Calculated properties

With DFT (r2SCAN), we obtain for LaY4Bi4Sb (space group Immm) a density of 7.465 g/cm³, a mean distance to the nearest neighbour of 3.160 Å, a lattice constant a of 4.503 Å, a lattice constant b of 6.378 Å, a lattice constant c of 22.50 Å and a mean distance from La to its 6 nearest neighbours of 3.238 Å.